Calculations on Mg$_2$O$_4$Sn (Pbam) with r2SCAN yield a conduction-band density of states effective mass of 0.33 mₑ, a minimum directional electron effective mass of 0.31 mₑ, a heaviest principal electron mass of 0.39 mₑ, an energy separation to the next conduction band at the CBM of 2.16 eV, a density of states effective mass of holes m$_{dh}$ of 2.47 mₑ and a minimum eigenvalue of the hole effective-mass tensor of 1.10 mₑ. Calculations on SiTeZr (P4/nmm) with r²SCAN+rVV10 yield an intraband plasma frequency maximised over crystal directions of 4.07 eV and a difference between the maximum and minimum plasma frequencies of 2.70 eV.